Computed values

Ca2AuSn3 (Fmmm), 119Sn Mössbauer spectrum; DFT-r2SCAN; average isomer shift relative to CaSnO3 or SnO2: 1.84 mm/s
filled skutterudite LaRu4As12 (Im-3); DFT-r2SCAN; plasma frequency: 1.67 eV; Fermi velocity v_F (rms): 1.99 ×10⁵ m/s; electrical resistivity times electron MFP: 40.2 ×10⁻¹⁶ Ω m²
K3Gd(BH4)6 (P2_1/c, No. 14); r2SCAN shifted to the HSE06 gap; lowest photon energy with direct absorption coefficient α_dir ≥ 1 μm⁻¹: 6.34 eV; computed excess of the optical onset over the energy gap: 0.08 eV; lowest photon energy with direct absorption coefficient α_dir ≥ 10 μm⁻¹: 7.34 eV; direct absorption coefficient at 589 nm: 0.00 per μm; theoretical maximum power conversion efficiency of a 0.5 μm thick solar cell from direct absorption: 0.0 %
Na3PbF6 (R3, No. 146); r2SCAN shifted to the HSE06 gap; refractive index n (λ → ∞): 1.65; high-frequency relative permittivity: 2.74; real refractive index (589 nm): 1.38; static electronic birefringence: 0.086; double refraction for 589 nm light: 0.187; lowest photon energy with direct absorption coefficient α_dir ≥ 1 μm⁻¹: 1.57 eV